Simulation summary

AgTaO3 (space group R-3c), holes; HSE06 with spin–orbit coupling; Seebeck coefficient α for a doping density of 1e+18/cm³ at 300 K 770 uV/K; Seebeck coefficient α for a doping density of 1e+19/cm³ at 300 K 572 uV/K; Seebeck coefficient α for a doping density of 1e+20/cm³ at 300 K 374 uV/K; Seebeck coefficient α for a doping density of 1e+21/cm³ at 300 K 187 uV/K
F3 Ir1 (space group R-3c, #167), n-type conduction; r²SCAN with spin–orbit coupling (remark: The undoped crystal's own electrons and holes change the coefficient by 10 μV/K or more up to 10¹⁸ per cm³ at 900 K, and the second set's often at heavier doping and lower temperature too. Those values hang on the gap, and on giving electrons and holes the same relaxation time. r2SCAN usually makes a gap too narrow. HSE06 gives these bands a gap of 3.11 eV); Seebeck coefficient α for a doping density of 1e+18/cm³ at 300 K -800 uV/K; Seebeck coefficient α for a doping density of 1e+19/cm³ at 300 K -602 uV/K; Seebeck coefficient α for a doping density of 1e+20/cm³ at 300 K -404 uV/K; Seebeck coefficient α for a doping density of 1e+21/cm³ at 300 K -211 uV/K
Li3 N1 (space group P6/mmm, #191), hole transport; r²SCAN with spin–orbit coupling; Seebeck coefficient α for a doping density of 1e+18/cm³ at 300 K 628 uV/K; Seebeck coefficient α for a doping density of 1e+19/cm³ at 300 K 431 uV/K; Seebeck coefficient α for a doping density of 1e+20/cm³ at 300 K 239 uV/K; Seebeck coefficient α for a doping density of 1e+21/cm³ at 300 K 88 uV/K
HP2-SiS2, hole transport; HSE06 with spin–orbit coupling; Seebeck coefficient α for a doping density of 1e+18/cm³ at 300 K 687 uV/K; Seebeck coefficient α for a doping density of 1e+19/cm³ at 300 K 489 uV/K; Seebeck coefficient α for a doping density of 1e+20/cm³ at 300 K 292 uV/K; Seebeck coefficient α for a doping density of 1e+21/cm³ at 300 K 102 uV/K